RPA@PBEsol predicts that Co3NiTaTi in R3m, #160 (remark: doubtful: it includes the strain energy of another functional's geometry) has a ΔEf of -0.20 eV/atom.
PBEsol gives GaMn4Zn in Cmmm, #65 a ΔEf of -0.09 eV/atom.
PBEsol predicts that Cs4CuAgAs2 in C2/m has a ΔEf of -0.33 eV/atom.
PBEsol predicts that Cd3HgS3Te in P3m1, #156 has a ΔEf of -0.41 eV/atom.
r2SCAN predicts that LiSr4TaNb2O12 in I4/mmm has a ΔEf of -3.17 eV/atom.
HSE06 gives Co3CuMoTa in R3m, #160 a ΔEf of -0.01 eV/atom.
PET-MAD-S 1.6 (machine-learned potential) predicts that PbSeSnTe in P2/m, #10 has a ΔEf of -0.44 eV/atom.
SevenNet-0 (machine-learned potential) predicts that IPbSbSe2 in C2/m, #12 has a ΔEf of -0.46 eV/atom.
PBEsol+SOC predicts that AsNaSn in P63mc, #186 (remark: doubtful: it includes the strain energy of another functional's geometry) has a ΔEf of -0.31 eV/atom.
PBEsol predicts that HgMg3S3Te in R3m, #160 has a ΔEf of -1.00 eV/atom.
PBEsol+D3(BJ) gives Al5As2GaNP3 in Pm, #6 a ΔEf of -0.46 eV/atom.
PBEsol gives Cu3Au-type NiPt3 a ΔEf of -0.06 eV/atom.
PBEsol gives WV2CN2 in I4/mmm a ΔEf of -0.66 eV/atom.
r2SCAN gives Sr2CoPd3Ga4 in P-4m2 (remark: doubtful: it relaxed to a cell whose proportions differ from the given one's by over 8%) a ΔEf of -0.62 eV/atom.
BEEF-vdW gives IrNb in P2/m, #10 (remark: doubtful: it includes the strain energy of another functional's geometry) a ΔEf of -0.52 eV/atom.
vdW-DF-C09 predicts that Ge2NiPt2V in P-4m2, #115 (remark: doubtful: it includes the strain energy of another functional's geometry) has a ΔEf of -0.21 eV/atom.